{"compound": "monoclinic HfO2", "space_group": "P21/c", "system": "N on O's site next to a vacancy of O, on the O site with 4 Hf neighbours at a mean 2.20 Å and the O site with 4 Hf neighbours at a mean 2.20 Å, net spin 0 μB at charge -1 and 1 μB at charge -2, in a metastable form at charge -2", "method": "HISS", "remark": "the pair isn't bound at some charges; from an extrapolated curve; such values missed their lab check", "lattice relaxation energy in charge state -2, starting from the relaxed structure of charge state -1 [eV]": 0.75, "Huang–Rhys factor S for relaxation in charge state -2 from the geometry of charge state -1": 20}
{"compound": "OH-terminated α-cristobalite SiO2(101) with 4.9 single Si-OH groups per nm²", "system": "gain peak (mostly the antisymmetric C-H stretch of CH3 bonded to N; the higher in wavenumber of 2 such) in the infrared difference spectrum (after less before, reacting groups only, field normal to the surface, 20 cm-1 line width) of the step Zr-O-H* + Hf(NMe2)4 → Zr-O-Hf(NMe2)3* + HNMe2 (earlier: ZrCl4 binds at O-H and loses Cl as HCl, then H2O replaces the grafted group's Cl with OH, releasing HCl (three times)), 1.6 nm² cell", "method": "r2SCAN+rVV10", "remark": "not checked against measurements; the product may have lower forms", "integrated absorption intensity A gained per cell, as for one IR line of equal height [km/mol]": 17}